Ti₂FeCoSb₂ [R3m] by DFT-r2SCAN (remark: doubtful) -> computed band gap 0.0 eV
(112̄0)-oriented Ru₂Ni₂Cu₃ surface [R3m], 5.1 Å film by HISS -> computed band gap 0.0 eV
Ba₂PdGe [R3m] by DFT-HSE06 -> computed band gap 0.0 eV
(112̄0)-oriented Pt₃Cu surface [R3̄m], 5.4 Å film by DFT-r2SCAN -> computed band gap 0.0 eV